{"formula": "Ba2ZnAs2", "sg": "Ibam", "case": "temperature: 300, doping: 20", "xc": "DFT-r2SCAN", "complexity factor with 10²⁰ holes per cm³ at 300 K": 13.0, "peak power factor with holes at 300 K for 10 fs [μW/(cm K²)]": 38.3, "peak power factor with holes at 300 K for 10 fs along the best axis [μW/(cm K²)]": 77.2, "ratio of the best axis's peak power factor with holes at 300 K to the worst axis's at that doping": 8.1}